{"compound": "R-3m Ba2NF(10-14)/Pm-3m SrTiO3(100) interface", "method": "r2SCAN+rVV10 with HSE06 band edges", "barrier height for holes going from the film to the substrate [eV]": 1.67, "barrier height for electrons going from the substrate to the film [eV]": 0.17}